Relaxed structures from a DFT study of interstitial C near the interface of SiO2 on 4H-SiC(1-100)

They can include metastable forms and reference structures, such as a clean host or a free molecule. Learned potentials proposed many of the starting structures, and made any amorphous part.

A periodic cell (C161H8O138Si224), relaxed in HSE06:
531
Lattice="12.3112 10.0772 0 -12.3112 10.0772 0 -0.1149 0.7693 25.09" pbc="T T T"
Si -4.683 5.167 0.204
Si 4.526 5.27 0.217
C 7.806 7.013 0.213
C -4.548 7.074 0.235
C -7.687 7.2 0.156
C 4.626 7.173 0.172
H -9.262 10.038 0.2
H 3.057 10.022 0.179
Si 4.529 15.357 0.166
Si 1.487 5.292 0.349
C 1.508 7.18 0.262
Si 1.473 15.397 0.294
Si -1.648 15.457 0.322
C 1.51 17.279 0.268
Si -1.554 5.151 0.362
C -1.565 7.047 0.371
Si -4.625 15.221 0.448
C -1.544 17.23 0.435
C 6.075 14.646 1.049
C -3.151 4.539 1.136
Si -9.242 7.767 1.145
Si -6.14 7.773 1.077
Si 3.073 7.762 1.146
Si 6.198 7.751 1.058
Si -0.024 12.762 1.13
Si 6.103 12.754 1.135
Si 3.029 12.872 1.12
C -6.253 14.637 1.126
C -0.076 14.657 1.059
Si -0.01 2.649 1.18
Si -3.121 2.688 1.235
Si 3.032 2.78 1.156
C -0.007 4.54 1.195
C 3.041 4.673 1.217
Si -3.087 7.758 1.222
Si -0.02 7.761 1.191
Si 9.282 7.765 1.194
C -9.253 9.637 1.222
C -0.062 9.638 1.202
C 3.056 9.631 1.205
C 6.182 9.635 1.175
C -6.128 9.665 1.184
C -3.103 9.656 1.207
C 9.198 9.664 1.225
Si -6.206 12.758 1.2
C 3.031 14.763 1.175
Si -0.055 17.857 1.181
C -0.053 19.741 1.235
Si -3.083 12.787 1.291
C -3.089 14.626 1.251
Si -7.709 10.277 2.048
Si 1.508 10.285 2.042
Si 4.606 10.275 2.028
C -7.754 12.173 2.034
C 1.522 12.187 2.017
C 4.555 12.176 1.999
C -1.563 2.088 2.088
C 1.538 2.094 2.055
Si -10.8 10.277 2.068
Si -4.629 10.271 2.115
Si -1.565 10.266 2.113
Si 7.675 10.266 2.11
Si 10.736 10.268 2.12
C -4.656 12.169 2.1
C -1.536 12.157 2.094
C 7.634 12.164 2.076
Si -6.197 5.215 2.874
Si -3.123 5.21 2.923
Si 6.109 5.222 2.936
C -6.155 7.117 2.867
C 3.066 7.14 2.933
C 6.162 7.114 2.869
Si -0.042 15.312 2.903
Si 3.048 15.335 2.939
C 3.07 17.22 2.931
Si -0.023 5.204 2.965
Si 3.051 5.254 2.976
C -3.093 7.107 2.965
C -0.018 7.104 2.95
Si -3.098 15.317 2.988
C -3.111 17.205 2.984
C 0.004 17.201 2.966
Si -1.564 2.706 3.845
Si 1.52 2.711 3.834
C -4.662 4.596 3.803
C -1.578 4.594 3.827
C 4.585 4.601 3.84
Si -4.639 7.735 3.821
Si -1.553 7.733 3.847
Si 7.674 7.742 3.835
Si -7.699 7.752 3.795
Si 1.522 7.753 3.829
Si 4.615 7.756 3.794
C -10.795 9.641 3.843
C -7.704 9.641 3.823
C 1.51 9.643 3.82
C 4.604 9.643 3.811
Si -7.734 12.787 3.825
Si -1.548 12.793 3.85
Si 1.516 12.795 3.804
Si 4.577 12.789 3.792
Si 7.656 12.785 3.832
C -4.657 14.677 3.837
C -1.555 14.679 3.842
C 1.502 14.683 3.81
C 4.588 14.679 3.799
Si -1.551 17.815 3.841
Si 1.526 17.828 3.838
C 1.516 4.601 3.86
C -4.631 9.625 3.862
C -1.562 9.622 3.864
C 7.671 9.63 3.866
C 10.747 9.629 3.874
Si -4.645 12.792 3.858
Si -0.02 0.188 4.733
C -0.023 2.086 4.72
Si -9.254 10.264 4.713
Si -6.177 10.266 4.72
Si -3.095 10.263 4.741
Si -0.019 10.267 4.725
Si 3.055 10.267 4.697
Si 6.131 10.269 4.715
Si 9.212 10.262 4.743
C -9.26 12.16 4.716
C -6.189 12.16 4.707
C -3.094 12.162 4.727
C -0.014 12.163 4.715
C 3.047 12.163 4.688
C 6.115 12.161 4.69
C 9.204 12.16 4.721
Si -4.647 5.227 5.585
Si -1.569 5.227 5.603
Si 1.51 5.231 5.63
Si 4.591 5.232 5.609
C -7.705 7.124 5.578
C -4.636 7.119 5.594
C -1.557 7.118 5.616
C 1.519 7.126 5.613
C 4.606 7.127 5.583
C 7.669 7.123 5.612
Si -4.646 15.311 5.611
Si -1.555 15.312 5.61
Si 1.506 15.309 5.599
Si 4.594 15.305 5.576
C -1.556 17.2 5.622
C 1.524 17.201 5.62
Si -0.031 2.709 6.49
C -3.103 4.597 6.483
C -0.039 4.599 6.506
C 3.054 4.6 6.511
Si -9.244 7.743 6.487
Si -6.171 7.746 6.474
Si -3.097 7.745 6.49
Si -0.024 7.745 6.505
Si 3.065 7.746 6.488
Si 6.139 7.749 6.487
C -9.255 9.633 6.489
C -6.172 9.634 6.487
C -3.092 9.634 6.505
C -0.024 9.633 6.497
C 3.053 9.634 6.476
C 6.137 9.636 6.485
C 9.22 9.635 6.512
Si -9.264 12.786 6.483
Si -6.18 12.785 6.472
Si -3.092 12.789 6.498
Si -0.025 12.788 6.484
Si 3.047 12.785 6.46
Si 6.128 12.784 6.455
Si 9.213 12.784 6.492
C -6.187 14.672 6.483
C -3.095 14.677 6.49
C -0.029 14.676 6.502
C 3.055 14.675 6.478
C 6.125 14.671 6.459
Si -3.096 17.824 6.499
Si -0.022 17.823 6.507
C -0.021 19.711 6.507
Si 4.596 10.263 7.349
C -7.717 12.158 7.335
C 4.591 12.157 7.317
C -1.557 2.09 7.398
C 1.501 2.082 7.363
Si -10.797 10.264 7.379
Si -7.714 10.262 7.358
Si -4.632 10.267 7.372
Si -1.554 10.269 7.391
Si 1.513 10.264 7.369
Si 7.677 10.265 7.373
Si 10.758 10.268 7.399
C -4.639 12.161 7.358
C -1.552 12.168 7.396
C 1.506 12.157 7.351
C 7.667 12.159 7.35
C -6.161 7.117 8.239
Si -6.184 15.305 8.246
Si 6.128 15.303 8.225
Si -3.099 5.229 8.26
Si -0.047 5.227 8.287
Si 3.057 5.226 8.293
C -3.095 7.121 8.263
C -0.032 7.12 8.289
C 3.067 7.12 8.277
C 6.149 7.119 8.255
Si -3.095 15.309 8.267
Si -0.04 15.306 8.28
Si 3.06 15.301 8.266
C -3.095 17.201 8.276
C -0.031 17.198 8.292
C 3.069 17.195 8.269
Si 1.491 2.698 9.13
C -4.651 4.595 9.091
Si -7.683 7.733 9.135
Si -4.631 7.75 9.141
Si 4.629 7.734 9.149
C -7.707 9.617 9.121
C -4.625 9.636 9.14
C 1.506 9.629 9.146
C 4.605 9.617 9.113
C 7.687 9.635 9.145
Si -7.712 12.785 9.085
Si -4.641 12.789 9.124
Si 1.495 12.775 9.115
Si 4.598 12.783 9.067
Si 7.668 12.786 9.115
C -4.648 14.676 9.102
C 1.501 14.664 9.136
Si -1.555 2.713 9.184
C -1.582 4.605 9.212
C 1.491 4.589 9.156
C 4.612 4.596 9.176
Si -1.576 7.749 9.176
Si 1.517 7.743 9.156
Si 7.681 7.75 9.158
C -10.801 9.63 9.156
C -1.554 9.638 9.164
C 10.764 9.639 9.178
Si -1.552 12.793 9.182
C -1.577 14.684 9.209
C 4.614 14.671 9.153
Si -1.574 17.827 9.186
Si 1.521 17.821 9.15
C -9.253 12.125 9.913
C 3.06 12.124 9.898
C 6.113 12.147 9.947
Si -9.243 10.228 10.005
Si 3.069 10.228 9.988
Si -6.175 10.266 9.989
Si -3.09 10.278 10.038
Si 6.134 10.265 9.987
Si 9.224 10.275 10.042
C -6.195 12.149 9.96
C -3.108 12.161 10.019
C 9.2 12.158 10.016
C -0.01 2.095 10.106
Si -0.023 10.267 10.064
C -0.006 12.171 10.094
Si -0.014 20.346 10.083
Si -4.659 5.234 10.836
Si -4.656 15.313 10.848
Si 1.483 5.234 10.921
C -7.639 7.112 10.915
C -4.626 7.134 10.92
C 1.519 7.124 10.937
C 4.675 7.115 10.938
C 7.687 7.135 10.946
Si 1.496 15.31 10.895
C 1.527 17.201 10.926
Si 4.653 5.222 10.983
Si -1.595 5.255 11.017
C -1.598 7.148 10.979
Si -1.588 15.334 11.012
Si 4.655 15.296 10.962
C -1.595 17.228 10.993
Si -9.27 12.778 11.609
Si 3.044 12.775 11.594
C 3.038 4.589 11.743
Si -6.237 12.753 11.713
Si 6.072 12.754 11.696
C 3.044 14.662 11.722
C -3.192 4.566 11.782
Si 3.115 7.697 11.769
Si -6.132 7.803 11.809
Si -3.133 7.82 11.849
Si -0.036 7.752 11.808
Si 6.186 7.809 11.844
C -9.227 9.568 11.785
C 3.085 9.57 11.76
C -6.167 9.678 11.754
C -3.087 9.697 11.825
C 6.144 9.681 11.756
C 9.229 9.697 11.831
Si -3.096 12.764 11.791
Si 9.213 12.765 11.785
C -3.186 14.643 11.787
C 6.209 14.626 11.842
Si -0.022 17.834 11.804
Si 3.12 17.773 11.76
Si -0.01 2.748 11.918
C -0.046 4.642 11.925
C -0.026 9.62 11.851
Si -0.003 12.824 11.904
C -6.099 14.627 11.855
C -0.028 14.718 11.89
Si -3.129 17.899 11.878
C -0.006 19.699 11.881
C 1.619 2.053 12.648
Si 1.567 10.215 12.625
Si -7.712 10.28 12.643
Si 4.592 10.282 12.631
C 1.623 12.121 12.633
C -7.792 12.171 12.592
C -4.701 12.198 12.639
C 4.521 12.169 12.576
C 7.607 12.202 12.619
C -1.572 2.084 12.707
Si -10.728 10.224 12.682
Si -4.657 10.328 12.666
Si 7.655 10.34 12.656
C -1.565 12.163 12.698
Si -1.545 10.292 12.77
Si 10.772 10.289 12.78
O -3.623 4.934 13.137
O -3.617 15.031 13.138
O 3.286 6.931 13.227
O 3.297 16.999 13.21
O -0.112 7.079 13.307
O -0.07 17.157 13.299
Si 2.986 5.341 13.443
O -5.925 7.481 13.431
Si 3.004 15.411 13.422
O 6.409 7.53 13.48
O -3.332 7.553 13.475
Si -5.157 14.53 13.516
Si 7.146 14.516 13.509
O -3.325 17.662 13.514
Si 0.072 5.486 13.618
Si 0.107 15.559 13.565
H -1.639 2.474 13.731
H -1.625 12.551 13.724
O 2.119 2.533 13.929
O 2.13 12.572 13.923
O -4.989 12.919 13.874
O 7.31 12.905 13.859
H -7.67 9.826 14.048
H 4.613 9.829 14.037
O 1.691 9.607 14.109
Si -8.553 12.861 14.123
Si 3.766 12.852 14.109
O 1.562 5.263 14.183
O -10.543 9.733 14.215
O -4.697 9.699 14.174
O 7.625 9.757 14.179
O 1.581 15.321 14.162
O 3.992 4.409 14.325
Si -4.651 8.07 14.296
Si 7.684 8.135 14.348
O -1.49 9.831 14.344
O 10.847 9.813 14.349
O 4.002 14.476 14.302
O -0.892 15.051 14.715
O -0.9 5.009 14.822
O -5.701 5.091 14.851
O -5.692 15.207 14.85
O -8.132 12.175 15.497
O 4.203 12.189 15.489
Si 1.741 9 15.587
O 2.858 17.833 15.721
Si 1.817 19.082 15.652
O 2.766 7.751 15.769
O -4.655 7.746 15.876
O 0.229 8.537 15.948
Si -1.144 9.4 15.869
O 0.296 18.588 15.931
Si -1.05 19.494 15.866
O 7.716 7.904 15.955
Si -0.986 14.721 16.287
Si -0.953 4.658 16.403
Si 6.118 15.217 16.386
Si -6.241 15.269 16.365
O -7.193 6.412 16.497
O 5.048 6.449 16.466
O 2.281 10.217 16.51
O -1.347 13.155 16.457
O -1.307 3.093 16.606
O -2.359 8.618 16.556
O -2.261 18.782 16.631
O 11.633 10.72 16.718
Si -8.293 7.526 16.841
O -9.985 10.093 16.752
O -0.866 10.675 16.801
Si 3.948 7.548 16.868
Si -8.111 12.915 16.935
Si 4.158 12.94 16.923
O -2.22 15.574 16.855
O -6.837 13.887 16.957
O 5.448 13.878 16.997
O -2.154 5.468 17.095
O -7.651 9.016 17.124
O 2.907 13.946 17.102
O 0.401 14.982 17.114
O 2.957 3.84 17.162
O 0.476 4.926 17.15
O -4.845 5.179 17.227
Si -3.808 8.283 17.179
O 4.535 9.061 17.163
Si 8.61 8.374 17.267
O -4.932 15.421 17.251
Si -0.59 1.986 17.543
Si -0.66 12.092 17.462
Si 3.444 10.209 17.633
Si -8.69 10.139 17.736
O 0.89 12.48 17.683
O 0.929 2.442 17.835
Si 1.478 13.984 17.832
Si 1.536 3.94 17.9
O -4.555 9.568 17.868
O -8.095 11.637 17.938
O 4.09 11.666 17.931
Si -3.477 15.614 17.855
Si -3.493 5.495 17.998
O 7.99 9.651 18.092
O 3.234 17.187 18.202
O -3.662 7.101 18.308
O 3.228 7.104 18.254
O -3.536 17.191 18.307
O -1.308 12.196 18.929
O -3.295 14.357 18.885
O -1.259 1.863 19.003
O 2.726 9.653 18.976
O -3.383 4.345 19.152
O -9.106 9.583 19.203
O 1.789 4.394 19.426
Si -4.35 10.147 19.387
O 1.713 14.359 19.383
Si 3.032 8.146 19.483
O -4.474 11.819 19.531
Si -8.976 7.998 19.555
O -2.791 9.75 19.605
Si 8.021 10.204 19.648
O 7.94 11.869 19.841
Si -3.809 13.271 19.999
O -7.499 7.717 20.128
O 4.429 8.266 20.24
O 9.421 9.616 20.196
Si 8.607 13.337 20.344
O 1.822 7.618 20.359
O -5.36 9.312 20.387
O -0.55 18.249 20.369
O -0.802 8.115 20.49
O 6.809 9.439 20.456
Si -1.141 12.257 20.536
O 2.117 17.661 20.5
Si -1.015 2.053 20.601
O 6.454 6.727 20.597
Si -1.77 9.39 20.796
Si 1.171 4.316 20.917
Si 5.848 8.219 20.944
O -4.815 14.276 20.855
Si 1.144 14.393 20.896
O 0.231 3.001 20.993
Si -6.224 8.066 21.045
O -2.577 12.889 20.989
O -2.353 2.805 21.108
O 0.302 5.681 21.146
Si 0.459 7.299 21.133
O -0.914 10.744 21.076
O 0.066 13.189 21.055
O 0.391 15.818 21.094
Si 0.647 17.417 21.11
Si -1.587 19.313 21.064
O -5.38 6.693 21.258
O 11.492 10.661 21.255
O 7.831 14.287 21.444
Si -4.873 15.807 21.36
O -3.537 16.607 21.723
O 2.408 4.138 21.985
O -2.788 9.061 21.998
O 2.387 14.176 21.95
Si -4.504 5.672 22.177
O -3.082 6.476 22.372
O -2.097 18.606 22.43
O 5.506 8.223 22.524
O -6.842 8.396 22.493
O 0.621 7.863 22.622
O 0.647 17.973 22.619
O -5.518 15.649 22.952
Si -2.994 7.935 23.104
O 2.954 8.933 23.13
O -9.367 9.009 23.145
Si -2.948 17.407 23.076
Si 2.732 4.496 23.531
H -4.116 14.317 23.543
Si 2.737 14.584 23.485
Si 4.5 8.869 23.614
Si -7.827 8.956 23.622
O -4.99 5.483 23.723
Si 1.422 8.774 23.665
O -11.538 10.312 23.724
O 0.773 10.284 23.695
O 5.026 10.422 23.721
O 4.095 15.488 23.745
Si 1.421 18.885 23.689
O 4.091 5.396 23.799
O -7.317 10.518 23.762
C -4.759 15.156 23.823
O -2.3 16.079 23.816
O 1.461 5.418 23.945
O 8.065 7.964 23.897
O 7.675 10.906 23.892
O 10.505 10.923 23.939
O -4.645 11.018 23.893
O -1.81 10.961 23.916
O 1.476 15.526 23.887
H -1.606 5.509 24.04
O -4.36 8.255 23.953
O -1.703 8.152 24.061
Si -0.322 1.035 24.61
O 2.859 3.253 24.601
Si -0.314 11.11 24.576
Si -6.12 11.21 24.59
Si 6.197 11.153 24.568
Si -3.221 11.294 24.645
Si 9.085 11.255 24.646
O 2.854 13.346 24.565
O -0.092 2.66 24.79
O -0.085 12.727 24.762
O -6.312 12.834 24.781
O 5.975 12.762 24.753
O 9.074 12.882 24.83
O -3.201 12.919 24.87
